rev-vdW-DF2 gives As substituting for S (site 4 of 4) in Pt5S4Se3Te3 (P1) (1 in 8) a density of states within about 0.4 eV of the Fermi energy of 0.250 states/eV per atom.
MS-PBEl predicts that substitutional Co on the vanadium site in cubic rubidium lithium vanadium fluoride (Rb2LiVF6) (#225) (site fraction 1/4) (remark: doubtful: the average over energy may be far from the value at the Fermi level itself, and can even change the other way) has a density of states within about 0.4 eV of the Fermi energy of 0.332 states/eV per atom and a spin polarization near the Fermi level of 36.39 %.
DFT-HSE06 gives substitutional Ga on the Al site in cubic copper aluminum telluride (Cu3AlTe4) (#215) (site fraction 1/4) an energy of substitution of 0.60 eV.
MS-B86bl gives monoclinic intermetallic Sr4IrPd (#15) (remark: doubtful: it includes the strain energy of another functional's geometry) a ΔHf of -0.14 eV atom⁻¹.